Co at the coincidence interface of Mo(001) with TiN(001), most stable site, one solute atom per 0.79 nm², matched at 8:9 surface cells, rotated by 45°, TiN strained by -0.7% and -0.7%
functional: r2SCAN
remark: an idealized interface, with no sites tried inside the TiN
shortest Co-Ti distance from the solute: 2.27 Å
shortest Co-Mo distance from the solute: 2.58 Å
Co solute charge from Bader analysis: -0.86 e
Hirshfeld magnetic moment on the Co solute atom: 0.00 μ_B
V_Vor(Co solute): 14.0 Å3

Co impurity at the Ru(0001)/Ti(0001) CSL interface, energetically preferred site, coverage of one solute per 1.01 nm², surface cells matched 16:13, misorientation 13.9°, Ti in-plane strains 2.2% and 2.2%
functional: r2SCAN
remark: an idealized interface, with no sites tried inside the Ti
shortest Co-Ti distance from the solute: 2.20 Å
shortest Co-Ru distance from the solute: 2.46 Å
Hirshfeld magnetic moment on the Co solute atom: 0.77 μ_B
V_Vor(Co solute): 12.3 Å3